Calculated properties

With r2SCAN, we obtain for tetragonal VGeO4 [I4_1md] a harmonic mean of the directional hole effective masses of 3.920 mₑ and a largest single-site spin moment (m_max) of 1.023 μ_B. Calculations on Cd substituting for Ga in Sc4Ru2GaSn [R-3m] (1 in 4) with r2SCAN yield a substitutional energy of 0.9 eV. Calculations on the point defect Ta_Nb in hexagonal zirconium niobium aluminum carbide (ZrNbAlC) [P6_3mc] (1 in every 8 substituted) with TM yield a density of electronic states g(E) within roughly 0.4 eV on either side of the Fermi level of 0.353 states/eV per atom. With PBEsol, we obtain for Y4ScS4 [I4/m] a lowest Γ-point phonon frequency excluding acoustic modes (imaginary reported as negative) of 102.8 1/cm. Calculations on Y3IrNi2Al3 [P-62m] with LDA yield a density of electronic states g(E) within roughly 0.2 eV on either side of the Fermi level of 0.793 states/eV per atom. With HSE06, we obtain for the point defect Y_Sr in tetragonal CuSrTeF [P4/nmm] (Y doping level: 12.5%) a calculated maximum gap around the Fermi energy of 2.223 eV and a calculated energy gap between occupied and unoccupied states of 0.000 eV. Calculations on a (110)-oriented surface of monoclinic manganese gallium oxide (MnGa2O4) [C2/m] (thickness t = 14.3 Å) with LDA (remark: not the ground state) yield a largest single-site spin moment (m_max) of 4.757 μ_B. Calculations on trigonal intermetallic Mo2Zn(10-10) surface [P-3m1] (thickness t = 19.1 Å) with LDA (remark: doubtful: it includes the strain energy of another functional's geometry) yield a surface energy γ of 3.2 J/m2. With r2SCAN, we obtain for the point defect Ga_Sn in tetragonal magnesium silver tin telluride (MgAg2SnTe4) [I-4] (1 in every 5 substituted) a lattice constant a of 6.462 angstrom, a unit cell dimension c of 12.72 angstrom, a ⟨dNN⟩ (dopant site, 4-fold coordination) of 2.640 angstrom and a ΔV_atom/V_atom of -1.324 %. With PBEsol, we obtain for RbBa2TaO5 [Immm] a ΘD (elastic) of 301.0 K. With PBEsol, we obtain for the point defect Sr_Bi^0 (site 2 of 2) in rhombohedral strontium bismuth oxide (Sr3BiO6) [R-3] (40-site supercell) a density of electronic states g(E) within roughly 0.4 eV on either side of the Fermi level of 1.115 states/eV per atom. Calculations on the point defect V_Mn^0 in a sheet of MnAsSe4 (36-site supercell, all Δμ = 0 relative to the elemental phases) with r2SCAN+rVV10 (remark: doubtful: it includes the strain energy of another functional's geometry) yield an E_form of 4.9 eV.